First-principles data

Ni3Cu3Sn2 (Pmm2) (+1.2% biaxial strain in the (001) plane) was studied in PET-OMat-S (machine-learned potential), where its elastic strain energy equals 1.878 meV/atom and its average in-plane stress (σ_xx + σ_yy)/2 (tensile > 0) equals 1.829 GPa.